Calculations on Hf3Zr2SSe9 (Cm) with rVV10 (remark: without LO-TO splitting) yield a maximum zone-center phonon frequency (no LO-TO splitting) of 280 cm⁻¹.
Calculations on Hf3Au2CuAl3 (P-62m) with PET-MAD-S 1.6 (machine-learned potential) (remark: without LO-TO splitting) yield a maximum zone-center phonon frequency (no LO-TO splitting) of 327 cm⁻¹.
Calculations on ScPd7Ga2 (I4/mmm) with DFT-PBEsol (remark: without LO-TO splitting) yield a maximum zone-center phonon frequency (no LO-TO splitting) of 253 cm⁻¹.
Calculations on Pt3Cu4 (C2/m) with PET-OMAD-S (machine-learned potential) (remark: without LO-TO splitting) yield a maximum zone-center phonon frequency (no LO-TO splitting) of 230 cm⁻¹.
Calculations on NbAuAl (P63/mmc) with MACE-MPA-0 (machine-learned potential) (remark: without LO-TO splitting) yield a maximum zone-center phonon frequency (no LO-TO splitting) of 257 cm⁻¹.
Calculations on La3CoGa3Ge2 (P-62m) with DFT-PBEsol (remark: without LO-TO splitting) yield a maximum zone-center phonon frequency (no LO-TO splitting) of 188 cm⁻¹.
Calculations on LaTiNi2Ge2 (P-3m1) with DFT-PBEsol (remark: without LO-TO splitting) yield a maximum zone-center phonon frequency (no LO-TO splitting) of 260 cm⁻¹.
With PET-MAD-S 1.6 (machine-learned potential), we obtain for Ca2LaZn3 (P4/mmm) (remark: without LO-TO splitting) a maximum zone-center phonon frequency (no LO-TO splitting) of 172 cm⁻¹.